Q: What does DFT-PBEsol give for Si_Ge (site 3 of 5) in Ge7Ti4Zn (I-4m2) (14.3% Si-doped)?
A: The density of states within about 0.4 eV of the Fermi energy is 0.389 states/eV per atom.

Task: estimate the DFT-r2SCAN result for Mg2FeO4 (I41/amd) (remark: doubtful: it relaxed to a cell whose proportions differ from the given one's by over 8%).
Answer: density of states within about 0.4 eV of the Fermi energy 0.199 states/eV per atom, spin polarisation of the electronic states near the Fermi level 99.94 % and maximum site-projected spin moment 3.209 Bohr magnetons

Task: estimate the DFT (LDA) result for a neutral Sb vacancy (4-fold site) in Sr2MgPd4Sb3 (P-4m2) (30-atom cell) (remark: doubtful: the cell's symmetry or starting geometry may have kept it from a lower structure).
Answer: density of states within about 0.4 eV of the Fermi energy 0.512 states/eV per atom

Q: What does DFT-HSE06 give for V_In^0 in FeInMn2N (P4/mmm) (supercell size: 30 atoms)?
A: The density of states within about 0.4 eV of the Fermi energy is 0.325 states/eV per atom, the spin polarisation of the electronic states near the Fermi level is -29.27 %, the M_tot per cell is 61.33 Bohr magnetons and the maximum site-projected spin moment is 3.727 Bohr magnetons.

Task: estimate the MS-B86bl result for a vanadium dopant on a Si site in A15 trimolybdenum silicide (1 out of 8).
Answer: density of states within about 0.4 eV of the Fermi energy 0.560 states/eV per atom

Q: What does DFT-HSE06 give for Al6Ba2CuPd (R-3m)?
A: The density of states within about 0.4 eV of the Fermi energy is 0.235 states/eV per atom.

Q: What does r2SCAN+rVV10 give for Zr_Nb in L21 AlNbRu2 (1 out of 8)?
A: The density of states within about 0.4 eV of the Fermi energy is 0.249 states/eV per atom.

Q: What does rVV10 give for Pd_In (3-fold site) in In3Se4 (R-3m) (1 out of 12)?
A: The density of states within about 0.4 eV of the Fermi energy is 0.246 states/eV per atom.

Task: estimate the DFT (LDA) result for Pd3S (Cmcm) (remark: doubtful: the average over energy may be far from the value at the Fermi level itself, and can even change the other way).
Answer: density of states within about 0.4 eV of the Fermi energy 0.575 states/eV per atom

Task: estimate the DFT-r2SCAN result for Ir_Co in dicobalt boride (I4/mcm) (1 out of 16).
Answer: density of states within about 0.4 eV of the Fermi energy 0.698 states/eV per atom, spin polarisation of the electronic states near the Fermi level -55.97 %, M_tot per cell 20.44 Bohr magnetons and maximum site-projected spin moment 1.510 Bohr magnetons

Task: estimate the r2SCAN-L result for awaruite (FeNi3).
Answer: density of states within about 0.4 eV of the Fermi energy 0.782 states/eV per atom, spin polarisation of the electronic states near the Fermi level -62.83 % and maximum site-projected spin moment 2.925 Bohr magnetons
Measurements on it find an ordered moment of 2.97 μB (Cu3Au type (L1_2), for Fe, 298 K, neutron diffraction and magnetization).

Task: estimate the DFT-PBEsol result for PS2Y3 (P-3m1).
Answer: density of states within about 0.4 eV of the Fermi energy 0.351 states/eV per atom